DFT results

Within r2SCAN + SOC + Boltzmann transport with a constant relaxation time, A15 Nb<sub>3</sub>In (relaxed using the r2SCAN functional) (remark: the same calculation in r2SCAN missed its lab check on Hall coefficients for a constant mean free path; the lattice has imaginary phonons at 295 K in one or more functionals; the mean Hall coefficient's sign depends on the scattering that is assumed) is found to have an ordinary R<sub>H</sub> (295 K, B → 0) of 0.748 ×10⁻¹⁰ m³/C. Within DFT (r2SCAN), an O atom (bonded to 2 In and 1 Ga; 2.96 Å from the defect) at an O vacancy holding two H (charge +2; as one H on metal and a hydroxyl; the missing O was bonded to 4 In; nearest metals In at 2.0 Å, In at 2.2 Å, In at 2.3 Å, In at 2.5 Å and Ga at 3.5 Å) in amorphous InGaZnO_x (In/Ga/Zn molar ratio 3/1/2) (remark: not checked against measurements; a learned potential made the glass; includes a lasting rearrangement of the glass; without the cell's charged background, about 0.2 eV higher per unit of positive charge; with the core hole its sign may differ) is found to have an O 1s XPS binding energy shift (initial-state approximation) referenced to the mean of all O sites in the defect-free film of 0.20 eV and an O 1s binding energy shift in the initial-state approximation, relative to the same atom without the defect of 0.12 eV.